Computed values

DFT-PBEsol predicts that SnAg$_2$SrSi (space group I4mm) has a K$_0$ of 71 GPa. hybrid DFT (HSE06) gives Al$_2$YSc$_2$N$_5$ (space group R3m) a cell volume per atom of 11 A^3/atom. DFT (r2SCAN) predicts that TlRbCs$_3$Br$_5$ (space group P1) has a cell volume per atom of 45 A^3/atom. DFT (r2SCAN) predicts that V2Ni (space group C2/m) has an average DOS within approximately ±0.4 eV of the Fermi level of 0.998 states/eV per atom and a highest phonon frequency at q = 0 for the cell used in the calculation of 329.9 1/cm. optB88-vdW gives ordered Ba$_{0.8}$Ca$_{0.2}$Se (space group R$\bar{3}$m) an elastic constant C$_{13}$ of 28.17 GPa, an elastic constant C$_{33}$ of 64.79 GPa, an elastic constant C$_{44}$ of 32.68 GPa, a Poisson's ratio from the Hill-averaged bulk and shear moduli of 0.247, a longitudinal wave speed c$_L$ in a polycrystal of 3.927 km/s and a polycrystalline transverse sound velocity of 2.276 km/s. DFT-PBEsol predicts that VCsOBrCl$_3$ (space group P1) (ε$_{biax}$ = +1% in the (100) plane) (remark: without LO-TO splitting) has a highest-frequency Γ mode without LO–TO splitting of 1044 1/cm. MACE-MPA-0 (machine-learned potential) gives SnCuTe$_2$ (space group R$\bar{3}$m) a lowest ω$_{opt}$(Γ) (< 0 if imaginary) of 48.52 1/cm. DFT (r2SCAN) predicts that GaNi$_2$Mg (space group P4/mmm) has an elastic constant C$_{13}$ of 123.4 GPa, an elastic constant C$_{33}$ of 150.8 GPa, an elastic constant C$_{44}$ of 95.51 GPa, a Poisson's ratio from the Hill-averaged bulk and shear moduli of 0.318, a longitudinal wave speed c$_L$ in a polycrystal of 5.488 km/s and a polycrystalline transverse sound velocity of 2.837 km/s. DFT-PBEsol gives AlCuNiTa (space group F$\bar{4}$3m) an elastic constant C$_{44}$ of 94.22 GPa, a Poisson's ratio from the Hill-averaged bulk and shear moduli of 0.361, a longitudinal wave speed c$_L$ in a polycrystal of 5.144 km/s, a polycrystalline transverse sound velocity of 2.402 km/s and a Debye temperature from elastic wave velocities of 339.5 K. DFT (r2SCAN) predicts that In$_2$ScYN$_4$ (space group P4/mmm) (remark: doubtful: two programs disagree under PBEsol) has a lowest ω$_{opt}$(Γ) (< 0 if imaginary) of -41.98 1/cm. DSH predicts that Bi$_2$RbAgS$_4$ (space group C2) has a calculated energy band gap of 2.3 eV. HISS+SOC gives In$_3$AlAsSb$_3$ (space group Pmm2) a calculated lowest direct band-gap energy E$_{dir}$ of 0.693 eV and a harmonic average of the effective mass of holes over crystal directions of 0.102 m0.